Calculated properties

CuGa6La in P4/mmm; DFT (r2SCAN); bulk elastic modulus 83 GPa
HfNi6Ta in P-6m2; DFT (r2SCAN); bulk elastic modulus 223 GPa
GaN3Zr4 in P6_3/mmc; DFT (r2SCAN); bulk elastic modulus 194 GPa
InAl2SnS6 in C2/c; DFT (r2SCAN); bulk elastic modulus 65 GPa
Ca3Mg2Zn in P4/mmm; DFT (r2SCAN); bulk elastic modulus 29 GPa
Ag4Ca5Cu in P4/mmm; DFT (r2SCAN); bulk elastic modulus 41 GPa
AsPt2Y5 in I4/mcm; DFT (r2SCAN); bulk elastic modulus 76 GPa
C8H14O12Sr2 in P2_1/c; r2SCAN+rVV10; bulk elastic modulus 41 GPa